Calculated properties

| compound | system | theory | remark | quadrupole coupling C_Q of ¹⁷O [MHz] |
|---|---|---|---|---|
| amorphous In-Zn oxide (In:Zn = 5:1) | O atom (bonded to 4 In; 2.76 Å from the defect) at interstitial H (charge -1; as H on metal; nearest metals Zn at 1.7 Å, In at 1.9 Å, In at 2.3 Å, In at 3.1 Å and In at 3.4 Å) | HSE06 on r2SCAN geometries | such values missed their lab check; a learned potential made the glass; usually not the lowest form at this charge | -1.17 |